We ran r2SCAN ΔSCF on r2SCAN+rVV10 geometries on a surface O atom (bonded to H and Hf, and to Hf of the adsorbate; accepting an H bond from O; level with the adsorbate-free surface's top heavy atom) beside intact adsorbed HfCl4 on hydroxylated monoclinic HfO2(-111), with 2.3 terminal OH, 2.3 bridging OH and 2.3 H2O per nm² (coverage 0.76 per nm²) (remark: its lab check passed, but had no case like this; a bond of the surface opens) and found that its O 1s binding energy (referenced to the vacuum level of the adsorbate-free surface, calibrated to one measured line) is 536.81 eV, its O 1s core-level shift with respect to the substrate line is 2.08 eV, its initial-state contribution to the O 1s core-level shift relative to the substrate peak is 1.06 eV and its screening component of the substrate-referenced oxygen 1s binding-energy shift is 1.02 eV.
We ran r2SCAN+rVV10 on SrTiO₃(001) (tetragonal, SrO-terminated), bare before adsorption of 0.8 HBr per nm² (cell area 1.21 nm²) and found that its q_H from Bader charge analysis, averaged over added H with 1 O in the first coordination shell is 0.55 e and its mean H-O bond length for added H bonded to 1 O is 0.976 Å.
We ran r2SCAN molecular dynamics on the recoil ejection of H from the surface of α-cristobalite SiO₂ (101) face, 4.9 single silanols per square nanometre, after adding 3.7 HCl units per square nanometre (kick along the outward normal to the H atom and not to its ligands, which has 1 H-Cl bond to the surface or its ligands and lies 0.40 Å below the highest atom, 1.63 nm² cell at 0 K, one trajectory after a recoil of 6.118 eV, the departing fragment being the kicked atoms with any ligands that hung on them, less any that have broken away) and found that its peak retarding force on the leaving fragment is 0.30 eV/Å and its height gained by the departing fragment at the maximum pull-back force is 0.22 Å.
We ran CCSD(T)//ωB97X-D3(BJ) on OsO₃F₂ → OsO₃F + F (gas phase) (remark: not checked against measurements; some of this molecule's thresholds have a large triples correction) and found that its bond strength (BDE, 0 K) is 3.21 eV.
We ran r2SCAN on a Ga atom (bonded to 5 O; 3.91 Å from the defect) at an O vacancy with one H 2.4 Å away (charge -1; as H on metal; the missing O was bonded to 2 Ga and 1 Zn; the metals nearest to the vacant site are Ga at 1.5 Å, Zn at 1.7 Å, Ga at 2.1 Å, Ga at 2.6 Å and Ga at 2.9 Å) in amorphous GaZnO_x (Ga/Zn = 5/1) (remark: such values missed their lab check; a learned potential made the glass; metals trap two of the electrons) and found that its gallium-71 quadrupolar coupling C_Q is 20.0 MHz and its EFG asymmetry parameter η is 0.23.
We ran RPBE//rev-vdW-DF2 on the reaction Ru(Me-amd)2(CO)2* → Ru(Me-amd)(CO)2* + Me-amd* on Al-terminated RuAl(100) precovered with 4.3 C2H5 per nm² (1.61 nm² cell, Me-amd: N,N'-dimethylacetamidinate) (remark: the barrier may be too high, as the path starts above the reactants' lowest state; only an estimate, as no saddle converged) and found that its E_TS − E(gas-phase reactant) is 4.31 eV.
We ran HSE06 on an Ag-on-As substitution in monoclinic arsenic(III) selenide (P2₁/c) (4e site, 3-fold Se coordination, ⟨d⟩ = 2.42 Å) (remark: a further charge may be stable) and found that its q_max (stable charge states) is 2 e and its lowest stable charge state is -2 e.
When a Ga atom (bonded to 4 O; 3.51 Å from the defect) at an O vacancy holding one H (charge +1; as H on metal; the missing O was bonded to 3 Ga; nearest metals Ga at 1.6 Å, Ga at 2.7 Å, Ga at 3.2 Å, Ga at 3.4 Å and Zn at 3.4 Å) in amorphous GaZnO_x (Ga/Zn = 2/1) is calculated with LAK on r2SCAN geometries (remark: such values missed their lab check; a learned potential made the glass), the gallium-71 quadrupolar coupling C_Q is -23.6 MHz.
We ran LAK on r2SCAN geometries on an O atom (bonded to 2 Ga and 1 Zn; to 1 In, 2 Ga and 1 Zn without the defect; 2.85 Å from the defect) at interstitial H (charge +1; as a hydroxyl; nearest metals Ga at 2.3 Å, Ga at 2.4 Å, In at 2.8 Å, Ga at 2.9 Å and In at 3.0 Å) in amorphous In-Ga-Zn oxide (In:Ga:Zn = 1:2:1) (remark: such values missed their lab check; a learned potential made the glass; includes a lasting rearrangement of the glass) and found that its ¹⁷O NMR quadrupolar coupling parameter C_Q is 4.77 MHz.
We ran HSE06 on Mn on Zr's site in monoclinic ZrO2 (P21/c) (net spin 1 μB at charge +2 and 2 μB at charge +1) (remark: the spin is unsure; may be a broken-symmetry spin state; the host itself traps this carrier about as well) and found that its trap level E_t − E_v (2+/+) is 0.42 eV and its trap depth E_c − E_t (2+/+) is 4.87 eV.
When the decomposition of SiH₃Cl* to SiH₃* + Cl* over silicon-terminated tetragonal MoSi₂(112) with preadsorbed bromine (6.5 atoms/nm²) (A = 1.24 nm²) is calculated with rev-vdW-DF2 (remark: not checked against measurements; the surface itself rearranges; the layer rearranges into a higher form than its reference, and a lower one may exist; the layer has a lower arrangement that the search missed), the reaction energy with each species adsorbed separately is 0.16 eV.
When a Mg–P defect pair (Mg_Si–P_C) in 4H-carborundum (P6₃mc) (4H polytype, charge +1, nearly C3v symmetry, local vibrational mode: the 2nd highest of 3, mostly of atoms other than the defect's Mg, in a phonon gap) is calculated with r2SCAN (remark: its lab check passed, but had no case like this; the ground state's spin is unsure), the harmonic wavenumber shift on replacing ¹²C with ¹³C at a neighboring site 2.48 Å from the defect Mg atom is -11.9 cm⁻¹.
We ran r2SCAN on an In atom (bonded to 5 O; 3.60 Å from the defect) at an O vacancy holding two H (charge 0; as two H on metals; the missing O was bonded to 3 In and 1 Zn; nearest metals In at 2.0 Å, In at 2.1 Å, In at 2.4 Å, Zn at 2.7 Å and In at 3.3 Å) in amorphous InZnO_x (In/Zn = 2/1) (remark: such values missed their lab check, which had only other elements; a learned potential made the glass) and found that its C_Q(¹¹⁵In) is 212 MHz and its EFG asymmetry parameter η is 0.49.
We ran r2SCAN ΔSCF on HSE06 geometries on an O atom (bonded to 1 O at 1.46 Å and 2 Hf at 2.25 to 2.29 Å; bonded to the added O; 1.9 Å into the amorphous HfO2 from the interface) at interstitial O (charge 0; 0.5 Å into the amorphous HfO2 from the interface) in a stack of amorphous HfO₂ on an amorphous InGaZnO₄ substrate (remark: atoms' shifts narrowly missed their lab check; one small model of the interface) and found that its O 1s BE shift (reference: mean peak position inside the amorphous HfO₂, defect absent) is 2.49 eV.
When a Ga dangling bond (back-bonds to two As and one O) near Al₂O₃ on In₀.₅Ga₀.₅As(001) with a cation-terminated surface (0.5 Å into the In0.5Ga0.5As from interface 1, the upper cation-terminated (001) face of In0.5Ga0.5As against Al2O3, total charge 0, reaction: among the atoms of Ga-H + HCl, a step that breaks Cl-H and forms In-Cl, Al-O and H-H) is calculated with r2SCAN+rVV10 (remark: one path at one site in one model; the H2 is bound to the site; the start is hardly a minimum; the products have a lower arrangement; not checked against measurements), the reaction energy, ΔE is -0.04 eV.
We ran RPBE on gallium(III) antimonide (GaSb) (F4̄3m) (stretched along [211], otherwise unconstrained) (remark: the same calculation in r2SCAN missed its lab check) and found that its ideal strength in tension (first peak of the true stress vs. strain curve) is 7.33 GPa.